Fr2MoAgBr6 [Fm-3m], Rb substituting for Fr, 1 in 8 / GGA-PBEsol / net spin magnetic moment per cell 12 μ_B / maximum local spin moment 2.398 μ_B